HfNiAuAl (P-3m1), Ta substituting for Hf, 1 in 8
functional: optB88-vdW
DOS near EF (about ±0.4 eV): 0.460 states/eV per atom